1. β2 phase of the otherwise clean GaAs(001)-(2×4) surface, reaction C(CH3)3* → H* + CH2C(CH3)2(g) (β-hydride elimination; the group's β H atom goes to the As atom that bore the alkyl) at the two atoms of one dimer (As-C(CH3)3 and bare As), at a top dimer, A_cell = 2.55 nm²: r2SCAN+rVV10 (remark: other bonds change too; the saddle covers only part of the step; the surface rearranged as it relaxed) TS distance between the H and As atoms that become bonded 1.76 Å, TS bond length of the C–H bond that is cleaved 1.46 Å, transition-state interatomic distance of the As–C bond broken in the reaction, smaller of two values 3.18 Å, TS bond length of the longer of the two As–C bonds that are cleaved 3.79 Å, lower bound on the magnitude of the imaginary frequency at the transition state 976 cm^-1